{"compound": "K3Sb7", "space_group": "No. 186", "method": "r²SCAN", "net magnetization [μB per atom]": 0.00}
{"compound": "HfIrOs", "space_group": "No. 62", "method": "r²SCAN", "net magnetization [μB per atom]": 0.00}
{"compound": "ordered Rb0.5K0.5MnN", "space_group": "No. 99", "method": "r²SCAN", "net magnetization [μB per atom]": 0.00}
{"compound": "KN2Tc", "space_group": "No. 92", "method": "r²SCAN+rVV10", "net magnetization [μB per atom]": 0.00}
{"compound": "HfBr4", "space_group": "P2/c", "method": "HSEsol", "net magnetization [μB per atom]": 0.00}
{"compound": "BrH3O", "space_group": "No. 160", "method": "PBE", "net magnetization [μB per atom]": 0.00}
{"compound": "CoCuGd6In", "space_group": "No. 71", "method": "r²SCAN", "net magnetization [μB per atom]": 5.08}
{"compound": "sodium trichloride (NaCl3)", "space_group": "No. 7", "method": "r²SCAN", "net magnetization [μB per atom]": 0.00}
{"compound": "TlO", "space_group": "R-3m", "method": "HSE06+D3", "net magnetization [μB per atom]": 0.00}
{"compound": "MoP4Ta2Ti", "space_group": "No. 25", "method": "r²SCAN+rVV10", "net magnetization [μB per atom]": 0.00}
{"compound": "Hf2Na2OSb2", "space_group": "No. 139", "method": "r²SCAN", "net magnetization [μB per atom]": 0.00}
{"compound": "OsPTcV", "space_group": "No. 82", "method": "r²SCAN", "net magnetization [μB per atom]": 0.00}
{"compound": "K2Zn3Nb2S9", "space_group": "P1", "method": "r²SCAN", "net magnetization [μB per atom]": 0.00}
{"compound": "Ge2MnNiTh", "space_group": "No. 119", "method": "PBE", "net magnetization [μB per atom]": 0.70}
{"compound": "Mn2Pt3Sb3Zr", "space_group": "No. 21", "method": "r²SCAN", "net magnetization [μB per atom]": 1.00}
{"compound": "Na3ScF6", "space_group": "Fm-3m", "method": "r²SCAN", "net magnetization [μB per atom]": 0.00}
{"compound": "Ga2Pt3Y", "space_group": "No. 183", "method": "r²SCAN", "net magnetization [μB per atom]": 0.00}
{"compound": "B2O6PbSn", "space_group": "No. 167", "method": "r²SCAN", "net magnetization [μB per atom]": 0.00}
{"compound": "GdMgRh2", "space_group": "No. 225", "method": "PBE", "net magnetization [μB per atom]": 0.00}
{"compound": "K2Cu2TiS4", "space_group": "C222", "method": "r²SCAN+rVV10", "net magnetization [μB per atom]": 0.00}
{"compound": "Mn2NaSbTe", "space_group": "No. 109", "method": "HSE06", "net magnetization [μB per atom]": 0.00}
{"compound": "Ir2LiTm", "space_group": "No. 225", "method": "PBE", "remark": "4f moments left out", "net magnetization [μB per atom]": 0.00}
{"compound": "BaCu3H5", "space_group": "No. 140", "method": "r²SCAN", "net magnetization [μB per atom]": 0.00}
{"compound": "BiSbO3", "space_group": "F-43m", "method": "PBE", "net magnetization [μB per atom]": 0.00}